* Ga₂O₃ in the amorphous state, Ga atom (neighbours O at 1.90, 1.90, 1.92, 1.99 and 2.00 Å; nearest metal Ga at 2.84 Å; 3.65 Å from the defect) at an O vacancy (charge +1; the missing O was bonded to 3 Ga; nearest metals Ga at 1.7 Å, Ga at 2.1 Å, Ga at 2.4 Å, Ga at 2.6 Å and Ga at 3.3 Å): LAK on r²SCAN geometries (remark: not checked against measurements; a learned potential made the glass; the isotropic part lacks core polarization; this form is never the stable one in HSE06) ⁶⁹Ga isotropic HFC constant 33.6 MHz, ⁶⁹Ga principal hyperfine coupling (smallest in magnitude) 31.9 MHz, intermediate-magnitude principal value of the ⁶⁹Ga hyperfine tensor 32.2 MHz, principal ⁶⁹Ga HFCC (largest in magnitude) 36.8 MHz
* low-density amorphous InGaZnO₄ (4.75 g/cm³), Ga atom (neighbours O at 1.80, 1.82, 1.86 and 1.88 Å; nearest metal Ga at 2.75 Å; 4.09 Å from the defect) at interstitial H (charge 0; as H on metal; nearest metals Zn at 1.6 Å, Ga at 3.5 Å, Ga at 4.1 Å, Ga at 4.2 Å and In at 4.4 Å): r²SCAN (remark: a learned potential made the glass; this method's Ga and In couplings were 30 to 70% too small in two measured radicals; the isotropic part lacks core polarization; this form is never the stable one in HSE06) ⁶⁹Ga isotropic HFC constant -9.4 MHz, ⁶⁹Ga principal hyperfine coupling (smallest in magnitude) -1.9 MHz, intermediate-magnitude principal value of the ⁶⁹Ga hyperfine tensor -12.7 MHz, principal ⁶⁹Ga HFCC (largest in magnitude) -13.7 MHz
* Ga-Zn-O in the amorphous phase (Ga:Zn at. ratio 5:1), Ga atom (neighbours O at 1.82, 1.85, 1.87 and 1.87 Å; nearest metal Ga at 3.02 Å; 4.5 Å from the defect) at an O vacancy holding one H (charge 0; as H on metal; the missing O was bonded to 2 Ga and 1 Zn; nearest metals Ga at 1.8 Å, Zn at 2.0 Å, Ga at 2.2 Å, Ga at 2.6 Å and Ga at 2.8 Å): LAK on r²SCAN geometries (remark: not checked against measurements; a learned potential made the glass; the isotropic part lacks core polarization; this form is never the stable one in HSE06) ⁶⁹Ga isotropic HFC constant 75.5 MHz, ⁶⁹Ga principal hyperfine coupling (smallest in magnitude) 73.0 MHz, intermediate-magnitude principal value of the ⁶⁹Ga hyperfine tensor 73.1 MHz, principal ⁶⁹Ga HFCC (largest in magnitude) 80.3 MHz
* amorphous In-Ga oxide (In:Ga = 1:5), Ga atom (neighbours O at 1.84, 1.88, 1.92 and 1.92 Å; nearest metal Ga at 2.99 Å; 1.81 Å from the defect) at an O vacancy (charge +1; the missing O was bonded to 3 Ga; nearest metals Ga at 1.8 Å, Ga at 1.8 Å, Ga at 2.1 Å, Ga at 3.6 Å and Ga at 3.7 Å): LAK on r²SCAN geometries (remark: not checked against measurements; a learned potential made the glass; the isotropic part lacks core polarization; this form is never the stable one in HSE06) ⁶⁹Ga isotropic HFC constant 122 MHz, ⁶⁹Ga principal hyperfine coupling (smallest in magnitude) 113 MHz, intermediate-magnitude principal value of the ⁶⁹Ga hyperfine tensor 114 MHz, principal ⁶⁹Ga HFCC (largest in magnitude) 140 MHz
* Ga-Zn-O in the amorphous phase (Ga:Zn at. ratio 2:1), Ga atom (neighbours O at 1.81, 1.82, 1.85 and 1.91 Å; nearest metal Zn at 3.08 Å; 3.66 Å from the defect) at an O vacancy (charge +1; the missing O was bonded to 1 Ga and 2 Zn; nearest metals Zn at 1.5 Å, Ga at 2.0 Å, Zn at 2.8 Å, Ga at 3.0 Å and Zn at 3.1 Å): r²SCAN (remark: not checked against measurements; a learned potential made the glass; this method's Ga and In couplings were 30 to 70% too small in two measured radicals; the isotropic part lacks core polarization; this form is never the stable one in HSE06) ⁶⁹Ga isotropic HFC constant 46.9 MHz, ⁶⁹Ga principal hyperfine coupling (smallest in magnitude) 44.5 MHz, intermediate-magnitude principal value of the ⁶⁹Ga hyperfine tensor 44.8 MHz, principal ⁶⁹Ga HFCC (largest in magnitude) 51.4 MHz
* Ga-Zn-O in the amorphous phase (Ga:Zn at. ratio 1:1), Ga atom (neighbours O at 1.81, 1.81, 1.85 and 1.91 Å; nearest metal Ga at 2.96 Å; 4.61 Å from the defect) at an O vacancy (charge +1; the missing O was bonded to 1 Ga and 2 Zn; nearest metals Ga at 1.6 Å, Zn at 1.6 Å, Zn at 2.5 Å, Ga at 3.3 Å and Ga at 3.3 Å): HSE06 on r²SCAN geometries (remark: not checked against measurements; a learned potential made the glass; this method's Ga and In couplings were 30 to 70% too small in two measured radicals; the isotropic part lacks core polarization; this form is never the stable one in HSE06) ⁶⁹Ga isotropic HFC constant 50.0 MHz, ⁶⁹Ga principal hyperfine coupling (smallest in magnitude) 45.7 MHz, intermediate-magnitude principal value of the ⁶⁹Ga hyperfine tensor 46.1 MHz, principal ⁶⁹Ga HFCC (largest in magnitude) 58.1 MHz
* amorphous In-Ga-Zn oxide (In:Ga:Zn = 1:4:1), Ga atom (neighbours O at 1.82, 1.83 and 1.89 Å; nearest metal Ga at 2.89 Å; 1.87 Å from the defect) at an O vacancy (charge +1; the missing O was bonded to 3 Ga; nearest metals Ga at 1.7 Å, Ga at 1.9 Å, Ga at 2.6 Å, Zn at 3.4 Å and Ga at 3.4 Å): LAK on r²SCAN geometries (remark: not checked against measurements; a learned potential made the glass; the isotropic part lacks core polarization; this form is never the stable one in HSE06) ⁶⁹Ga isotropic HFC constant 548 MHz, ⁶⁹Ga principal hyperfine coupling (smallest in magnitude) 503 MHz, intermediate-magnitude principal value of the ⁶⁹Ga hyperfine tensor 504 MHz, principal ⁶⁹Ga HFCC (largest in magnitude) 638 MHz